formula, symmetry, case, theory, "phonon-limited TCR at room temperature (r2SCAN, including any SOC correction) [% per K]"
Ca2Th2N3 (calcium thorium nitride), No. 166, spin-orbit: if heavy, "Ziman's formula (on r2SCAN's electron-phonon coupling, with PBEsol's spin-orbit correction)", 0.384